{"compound": "Re(0001) on Nb2C(01−11) (anti-CdI2 structure)", "method": "r2SCAN+rVV10", "W_sep [J/m^2]": 4.61, "effective work of adhesion min(W_sep, 2γ_metal) [J/m^2]": 4.61, "Young's contact angle [deg]": 64.0, "interfacial distance [Å]": 2.02}
{"compound": "TaBO₄(110)/MoO₃(100) junction", "method": "r2SCAN+rVV10", "W_sep [J/m^2]": 0.189, "minimum distance across the interface d_min [Å]": 2.74, "interfacial dipole [eV]": 0.0563}
{"compound": "Ag(110)/MnBi(101̄0) junction", "method": "r2SCAN+rVV10", "W_sep [J/m^2]": 1.48, "minimum distance across the interface d_min [Å]": 2.81, "contact potential difference [eV]": -0.309}
{"compound": "cubic CdSe(110)/BaPdS₂(110) junction, coincidence cell 2", "method": "r2SCAN+rVV10", "W_sep [J/m^2]": 0.543, "minimum distance across the interface d_min [Å]": 2.62, "interfacial dipole [eV]": 1.78}
{"compound": "KMgF₃(100)/ThO₂(111) junction, coincidence cell 3", "method": "r2SCAN+rVV10", "W_sep [J/m^2]": 0.765, "minimum distance across the interface d_min [Å]": 2.03, "interfacial dipole [eV]": -0.0716}
{"compound": "Pt(110)/PrCuS₂(001) junction, coincidence cell 2", "method": "r2SCAN+rVV10", "remark": "this method failed a lab check: work of separation", "W_sep [J/m^2]": 2.29}
{"compound": "I4/mmm In(001) on Pm-3m BaZrO3(100)", "method": "r2SCAN+rVV10", "remark": "this method failed a lab check: work of separation", "W_sep [J/m^2]": 0.651}
{"compound": "hexagonal C(0001)/Ta₂Se(001) junction", "method": "r2SCAN+rVV10", "W_sep [J/m^2]": 0.399, "minimum distance across the interface d_min [Å]": 3.37, "contact potential difference [eV]": 0.596}
{"compound": "Fm-3m Al(100) on I4/mmm Gd2BiO2(001), fit 3", "method": "r2SCAN+rVV10", "W_sep [J/m^2]": 2.20, "minimum distance across the interface d_min [Å]": 3.01, "contact potential difference [eV]": 0.307}
{"compound": "P4/nmm SrHCl(001) on F-43m ZnS(110)", "method": "r2SCAN+rVV10", "W_sep [J/m^2]": 0.182, "minimum distance across the interface d_min [Å]": 3.00, "interfacial dipole [eV]": -0.340}
{"compound": "LiF(100)/Sc₂S₃(111) junction", "method": "r2SCAN+rVV10", "W_sep [J/m^2]": 0.298, "minimum distance across the interface d_min [Å]": 2.06, "interfacial dipole [eV]": -1.95}
{"compound": "Al(100)/ZrCoBi(100) junction", "method": "r2SCAN+rVV10", "remark": "this method failed a lab check: work of separation", "W_sep [J/m^2]": 2.66}
{"compound": "RbBr(110)/Ca₂V₂O₇(101) junction, coincidence cell 2", "method": "r2SCAN+rVV10", "W_sep [J/m^2]": 0.568, "minimum distance across the interface d_min [Å]": 2.69, "interfacial dipole [eV]": 0.149}
{"compound": "orthorhombic CsPbBr₃(010)/NiO(100) junction", "method": "r2SCAN+rVV10", "W_sep [J/m^2]": 0.665, "minimum distance across the interface d_min [Å]": 2.70, "interfacial dipole [eV]": 0.174}
{"compound": "KMgF₃(110)/LaFeO₃(100) junction", "method": "r2SCAN+rVV10", "W_sep [J/m^2]": 1.98, "minimum distance across the interface d_min [Å]": 1.97, "interfacial dipole [eV]": -0.0112}
{"compound": "Fm-3m LiBr(100) on R-3m Sr2NI(10-11)", "method": "r2SCAN+rVV10", "W_sep [J/m^2]": 0.237, "minimum distance across the interface d_min [Å]": 2.71, "interfacial dipole [eV]": -0.642}